DFT results

At the r2SCAN + SOC level, MgGa2SnO6 in R3 shows a valence-band spin splitting of 8 meV and a spin-splitting energy ΔE (CB) of 0.00 meV.
According to r2SCAN + SOC, C8H20N2O10 in P21/c has a valence-band spin splitting of 0.00 meV, a linear-in-k valence-band spin-splitting parameter of 0.00 eV Å, a spin-splitting energy ΔE (CB) of 0.00 meV and a spin-splitting parameter α of the conduction band of 0.00 eV Å.
At the r2SCAN + SOC level, K2Pt(NO2)4Br2 (potassium dibromotetranitroplatinate(IV)) in P21/c shows a valence-band spin splitting of 0.00 meV, a linear-in-k valence-band spin-splitting parameter of 0.00 eV Å, a spin-splitting energy ΔE (CB) of 0.00 meV and a spin-splitting parameter α of the conduction band of 0.00 eV Å.
According to r2SCAN + SOC, AgPdCl3 in C2/m has a valence-band spin splitting of 0.00 meV, a linear-in-k valence-band spin-splitting parameter of 0.00 eV Å, a spin-splitting energy ΔE (CB) of 0.00 meV and a spin-splitting parameter α of the conduction band of 0.00 eV Å.
According to r2SCAN + SOC, BiB4O6(OH)3 in P-1 has a valence-band spin splitting of 0.00 meV, a linear-in-k valence-band spin-splitting parameter of 0.00 eV Å, a spin-splitting energy ΔE (CB) of 0.00 meV and a spin-splitting parameter α of the conduction band of 0.00 eV Å.
According to r2SCAN + SOC, Na3Ca3ReO8 in R-3m has a valence-band spin splitting of 0.00 meV, a linear-in-k valence-band spin-splitting parameter of 0.00 eV Å, a spin-splitting energy ΔE (CB) of 0.00 meV and a spin-splitting parameter α of the conduction band of 0.00 eV Å.
At the r2SCAN + SOC level, RaSeF6 in R-3m shows a valence-band spin splitting of 0.00 meV, a linear-in-k valence-band spin-splitting parameter of 0.00 eV Å, a spin-splitting energy ΔE (CB) of 0.00 meV and a spin-splitting parameter α of the conduction band of 0.00 eV Å.
At the r2SCAN + SOC level, Cs4CuAuAs2 in C2/m shows a valence-band spin splitting of 0.00 meV, a linear-in-k valence-band spin-splitting parameter of 0.00 eV Å, a spin-splitting energy ΔE (CB) of 0.00 meV and a spin-splitting parameter α of the conduction band of 0.00 eV Å.
At the r2SCAN + SOC level, Ba2ZrSeS3 in Immm shows a valence-band spin splitting of 0.00 meV, a linear-in-k valence-band spin-splitting parameter of 0.00 eV Å, a spin-splitting energy ΔE (CB) of 0.00 meV and a spin-splitting parameter α of the conduction band of 0.00 eV Å.
According to r2SCAN + SOC, CaGe3Se4 in Pm has a valence-band spin splitting of 5 meV, a linear-in-k valence-band spin-splitting parameter of 0.32 eV Å, a spin-splitting energy ΔE (CB) of 32 meV and a spin-splitting parameter α of the conduction band of 0.44 eV Å.
According to r2SCAN + SOC, CuInHfS3 in P21/m has a valence-band spin splitting of 0.00 meV, a linear-in-k valence-band spin-splitting parameter of 0.00 eV Å, a spin-splitting energy ΔE (CB) of 0.00 meV and a spin-splitting parameter α of the conduction band of 0.00 eV Å.
At the r2SCAN + SOC level, Ba4PCl5 in Immm shows a valence-band spin splitting of 0.00 meV, a linear-in-k valence-band spin-splitting parameter of 0.00 eV Å, a spin-splitting energy ΔE (CB) of 0.00 meV and a spin-splitting parameter α of the conduction band of 0.00 eV Å.
According to r2SCAN + SOC, CsLi2I3 in P-4m2 has a valence-band spin splitting of 20 meV, a linear-in-k valence-band spin-splitting parameter of 0.23 eV Å and a spin-splitting energy ΔE (CB) of 0.00 meV.
According to r2SCAN + SOC, Ra2MgAs2 in Ibam has a valence-band spin splitting of 0.00 meV, a linear-in-k valence-band spin-splitting parameter of 0.00 eV Å, a spin-splitting energy ΔE (CB) of 0.00 meV and a spin-splitting parameter α of the conduction band of 0.00 eV Å.
According to r2SCAN + SOC, Tl2HgCl2 in Cmcm has a valence-band spin splitting of 0.00 meV, a linear-in-k valence-band spin-splitting parameter of 0.00 eV Å, a spin-splitting energy ΔE (CB) of 0.00 meV and a spin-splitting parameter α of the conduction band of 0.00 eV Å.
According to r2SCAN + SOC, NaCeBrCl4 in C2/m has a valence-band spin splitting of 0.00 meV, a linear-in-k valence-band spin-splitting parameter of 0.00 eV Å, a spin-splitting energy ΔE (CB) of 0.00 meV and a spin-splitting parameter α of the conduction band of 0.00 eV Å.